{"compound": "NdZnSbO", "space_group": "P4/nmm, No. 129", "method": "r²SCAN", "atomic volume [Å³ per atom]": 20.8}
{"compound": "Zn12HfGe5O24", "space_group": "P1", "system": "(1-32) surface", "method": "r²SCAN", "remark": "may be polar", "γ_surf [J/m^2]": 1.19}
{"compound": "BiInO4", "space_group": "P2/c, No. 13", "method": "HSE06", "calculated bandgap [eV]": 1.16}
{"compound": "Sr2Ti6O13 (100) surface", "space_group": "C2/m, No. 12", "method": "r²SCAN", "remark": "may be polar", "γ_surf [J/m^2]": 0.94}
{"compound": "Zr3SiO (010) surface", "space_group": "Cmcm, No. 63", "method": "r²SCAN", "vacuum work function [eV]": 3.53}
{"compound": "MgCd2O3", "space_group": "Cmc21, No. 36", "method": "HSE06 with spin-orbit coupling where it matters, over all directions", "conduction-band effective mass [mₑ]": 0.28}
{"compound": "MgSi", "space_group": "P21/m", "system": "interstitial Li", "method": "r²SCAN", "intercalation voltage for one added Li atom [V]": -0.61, "V(host + one Li atom) − V(host) [Å3]": 52.1, "Li-induced change in net cell magnetic moment (one atom added) [μ_B]": 0.00}
{"compound": "Nb53Cu", "space_group": "Pm-3m", "system": "no spin", "method": "r²SCAN", "atomic volume [Å³ per atom]": 17.9}
{"compound": "AgSbTe", "space_group": "C2/m, No. 12", "method": "r²SCANh", "calculated bandgap [eV]": 0.00}
{"compound": "ScAl2B6", "space_group": "P6/mmm", "method": "r²SCAN", "magnetic moment [μB/atom]": 0.00}
{"compound": "BaPb3-type yttrium trialuminide (20-25) surface", "method": "r²SCAN", "γ_surf [J/m^2]": 1.31}
{"compound": "ordered NbGa1.5Al1.5 (112) surface", "space_group": "P-4m2, No. 115", "method": "r²SCAN", "vacuum work function [eV]": 4.25}